Calculated properties

Hg3W8S16 (P-3m1) | r2SCAN meta-GGA | ΔHf -0.79 eV per atom
hexagonal Hf3SnN2 (P63/mmc, No. 194), (10-14) surface plane | r2SCAN meta-GGA | surface energy σ 1.55 J/m2
V3Be2Si (Cmcm), (100) surface | r2SCAN meta-GGA | E_vac − EF 3.95 eV
tetragonal SrSc39O5N35 (P4/m, No. 83) | r2SCAN meta-GGA | E_surf for the lowest-energy termination of the most easily formed face 1.60 J/m2 | work function Φ for the most stable facet and termination 2.04 eV
cubic Ce3Ga5O12 (Ia-3d, No. 230) | r2SCAN meta-GGA (remark: the magnetic order is undecided) | maximum local magnetic moment 0.93 Bohr magnetons | saturation magnetic polarisation Js 0.14 T
trigonal Ga23Sn2As11P12 (P3m1, No. 156) | HSE06 hybrid DFT | ΔHf -0.41 eV per atom
R8 Sn (R-3, No. 148) | a learned potential, on slabs that it relaxed and DFT didn't | area-weighted surface energy of the Wulff shape (MLIP-relaxed slabs, no DFT relaxation) 0.68 J/m2 | surface area share of the dominant form in the equilibrium morphology (slabs relaxed by ML potential, not DFT) 10 % | Wulff shape flatness (MLIP-relaxed slabs, no DFT relaxation) 1.04 | equilibrium crystal shape (ECS) elongation from MLFF-relaxed slabs without DFT relaxation 1 | equilibrium morphology sphericity (slabs optimised by ML potential, not by DFT) 0.98
tetragonal CoOs3Si6 (P-4c2, No. 116) | r2SCAN meta-GGA | density 9.80 g cm⁻³ | E_hull (compound itself excluded from the hull) 119 meV/atom | atomization energy per atom 6.05 eV per atom | total DOS at the Fermi energy 0.18 per eV per atom
orthorhombic IrPd2B (Pnma, No. 62) | r2SCAN meta-GGA | K0 232 GPa
rhombohedral ordered Ga1.5Al0.5O3 (R-3, No. 148) | r2SCAN meta-GGA | modulus of rigidity 115 GPa | elastic modulus (E) 296 GPa
orthorhombic CaLaGe3 (Fddd, No. 70) | r2SCAN meta-GGA | volume per atom 26.1 Å3/atom
orthorhombic CaAu (Cmcm, No. 63), (150) surface plane | r2SCAN meta-GGA | E_vac − EF 2.95 eV